DFT results

amorphous InGaZnO4, O atom (bonded to 2 In and 1 Ga; 3.32 Å from the defect) at interstitial H (charge +1; as a hydroxyl; nearest metals In at 2.4 Å, In at 2.6 Å, Ga at 2.9 Å, In at 3.0 Å and Ga at 3.1 Å) by r²SCAN (remark: such values missed their lab check; a learned potential made the glass) -> ¹⁷O C_Q 4.59 MHz, electric field gradient asymmetry parameter 0.39